Computed values

Task: estimate the HSE06 result for Ca3Ga2Ti3O12 (Ia-3d).
Answer: calculated minimum direct band gap 5.69 eV